Calculated properties

PBEsol, with HSE06's band energies gives GaAlP2 (P-4m2) (carriers: electrons) a μe (best axis, full e–ph matrix elements) of 370 cm²/(V s), an ab-plane electron mobility μe for tetragonal, trigonal or hexagonal symmetry of 210 cm²/(V s), a μe ∥ c in a uniaxial crystal of 370 cm²/(V s), a μ(m*_DOS/m0)^(3/2) for electrons of 280 cm²/(V s), an electron momentum scattering time of 72 fs and a thermopower magnitude at an electron density of 10¹⁸ cm⁻³ from the same model of 450 μV K⁻¹.